First-principles data

Within PBEsol + Landauer transport, the Si impurity in a Σ7 [-111](321) symmetric tilt boundary of FCC Rh (taking the place of rhodium atoms, 3.7 solute atoms per square nanometre) (remark: the same calculation in r2SCAN missed its lab check on pure metals' clean boundaries; the solute changed the boundary's structure; may not be converged) is found to have a specific resistance added to the clean boundary's of -0.047 fΩ m², a specific resistance of 0.459 fΩ m², a mean electron reflection probability of 51.3 % and a Landauer conductance per area of 1.117 ×10¹⁵ S/m².
Within LAK + Landauer transport, the C-doped asymmetric Σ75 (3 -4 0)/(2 -11 10) grain boundary (52.2°) in CsCl-type NiAl (minimum-energy arrangement found, solute density 4.88 atoms nm⁻²) (remark: the same calculation in r2SCAN missed its lab check on pure metals' clean boundaries; the solute changed the boundary's structure; a lower structure may exist; may not be converged) is found to have a specific resistance added to the clean boundary's of 0.248 fΩ m², a specific resistance of 1.03 fΩ m², a mean electron reflection probability (incident from the (3 -4 0) grain) of 51.1 %, a mean electron reflection probability (incident from the (2 -11 10) grain) of 51.6 % and a Landauer conductance per area of 0.5007 ×10¹⁵ S/m².
Within LAK + Landauer transport, boron at the (110) twist boundary (Σ3) of bcc molybdenum (interstitial, 1.19 solute atoms/nm²) (remark: the same calculation in r2SCAN missed its lab check on pure metals' clean boundaries; may not be converged) is found to have a specific resistance added to the clean boundary's of 0.028 fΩ m², a specific resistance of 0.820 fΩ m², a mean electron reflection probability of 47.7 % and a Landauer conductance per area of 0.5815 ×10¹⁵ S/m².
Within PBEsol + Landauer transport, interstitially dissolved carbon at the asymmetric 86° boundary between (8 -9 1 5) and (4 -3 -1 -15) facing planes in hcp ruthenium (site at rank 53 of 84 in descending stability according to a machine-learned interatomic potential, solute atoms per area 0.97 nm⁻²) (remark: the same calculation in r2SCAN missed its lab check on pure metals' clean boundaries) is found to have a specific resistance added to the clean boundary's of 0.018 fΩ m², a specific resistance of 0.833 fΩ m², a mean electron reflection probability (incident from the (8 -9 1 5) grain) of 54.7 %, a mean electron reflection probability (incident from the (4 -3 -1 -15) grain) of 60.5 % and a Landauer conductance per area of 0.6916 ×10¹⁵ S/m².
P segregated at the fcc Ir Σ5 (310)[001] symmetric tilt GB (interstitial, 1.07 solute atoms/nm²) was studied in PBEsol + Landauer transport (remark: the same calculation in r2SCAN missed its lab check on pure metals' clean boundaries; may not be converged), where its specific resistance added to the clean boundary's equals -0.019 fΩ m², its specific resistance equals 0.765 fΩ m², its mean electron reflection probability equals 61.2 % and its Landauer conductance per area equals 0.7992 ×10¹⁵ S/m².
P-for-Ni substitution at the (011) twin boundary of MnP-structure NiSi (1.51 solutes per nm² of boundary) was studied in r2SCAN + Landauer transport (remark: this method missed its lab check on pure metals' clean boundaries; may not be converged), where its specific resistance added to the clean boundary's equals 0.050 fΩ m², its specific resistance equals 1.89 fΩ m², its mean electron reflection probability equals 51.5 % and its Landauer conductance per area equals 0.2730 ×10¹⁵ S/m².
P segregated at the fcc Cu Σ5 (310)[001] symmetric tilt GB (taking the place of copper atoms, 1.24 solute atoms per square nanometre) was studied in r2SCAN + Landauer transport (remark: this method missed its lab check on pure metals' clean boundaries; may not be converged), where its specific resistance added to the clean boundary's equals 0.096 fΩ m², its specific resistance equals 0.249 fΩ m², its mean electron reflection probability equals 22.2 % and its Landauer conductance per area equals 0.8912 ×10¹⁵ S/m².
W substituting for Al at the Σ3 (112)[1-10] symmetric tilt grain boundary in CsCl-type RuAl (4.59 solute atoms per nm²) was studied in PBEsol + Landauer transport (remark: the same calculation in r2SCAN missed its lab check on pure metals' clean boundaries; may not be converged), where its specific resistance added to the clean boundary's equals 0.528 fΩ m², its specific resistance equals 1.15 fΩ m², its mean electron reflection probability equals 61.1 % and its Landauer conductance per area equals 0.5315 ×10¹⁵ S/m².
Sc substituting for Al at the Σ11 (113)[1-10] symmetric tilt grain boundary in L12 Al3Sc (1.81 solutes per nm² of boundary) was studied in r2SCAN + Landauer transport (remark: this method missed its lab check on pure metals' clean boundaries; may not be converged), where its specific resistance added to the clean boundary's equals -0.1 fΩ m², its specific resistance equals 1.64 fΩ m², its mean electron reflection probability equals 48.4 % and its Landauer conductance per area equals 0.2954 ×10¹⁵ S/m².
Mn substituted for Ti at the (011) twin boundary in TiSi2 (C54 structure) (solute loading 3.53 atoms nm⁻², a the shortest axis, c the longest) was studied in PBEsol + Landauer transport (remark: the same calculation in r2SCAN missed its lab check on pure metals' clean boundaries; the solute hardly binds there; the solute's site lies off the boundary plane; what a magnetic solute adds depends strongly on the functional; the functionals differ on the solute's moment; may not be converged; its magnetic state is unsure), where its specific resistance added to the clean boundary's equals 1.37 fΩ m², its specific resistance equals 2.15 fΩ m², its mean electron reflection probability equals 56.8 % and its Landauer conductance per area equals 0.2638 ×10¹⁵ S/m².
Si substituting for Co at the asymmetric 61.9° grain boundary (1 -5 5)/(-7 -1 1) (Σ17) in fluorite CoSi2 (3.96 antisite defects per nm², lowest-energy structure found) was studied in r2SCAN + Landauer transport (remark: this method missed its lab check on pure metals' clean boundaries; includes any change in the boundary's own structure; may not be converged), where its specific resistance added to the clean boundary's equals -0.72 fΩ m².
substitutional Si on Al sites at the θ-CuAl2 (112)[1-10] symmetric tilt boundary (1.21 solutes per nm² of boundary) was studied in LAK + Landauer transport (remark: the same calculation in r2SCAN missed its lab check on pure metals' clean boundaries; may include another fault beside the boundary; a lower structure may exist; may not be converged), where its specific resistance added to the clean boundary's equals 0.054 fΩ m², its specific resistance equals 0.666 fΩ m², its mean electron reflection probability equals 39.3 % and its Landauer conductance per area equals 0.5907 ×10¹⁵ S/m².
Within r2SCAN + Landauer transport, S occupying Mo sites at a symmetric tilt boundary in C11b MoSi2 (boundary plane (112), tilt axis [1-10]) (2.44 solutes per nm² of boundary) (remark: this method missed its lab check on pure metals' clean boundaries; the functionals differ widely on the added resistance; may not be converged; sensitive to the cell, as the crystal has few channels) is found to have a specific resistance added to the clean boundary's of -0.5 fΩ m², a specific resistance of 14.4 fΩ m², a mean electron reflection probability of 65.1 % and a Landauer conductance per area of 0.04533 ×10¹⁵ S/m².